DFT results

Within DFT-r2SCAN, CsGaTiO₄ (Cm) is found to have a mean atoms-in-molecules (AIM) charge on Cs of 0.89 e, a mean atoms-in-molecules (AIM) charge on Ga of 1.96 e, a mean atoms-in-molecules (AIM) charge on Ti of 2.25 e and a mean atoms-in-molecules (AIM) charge on O of -1.27 e.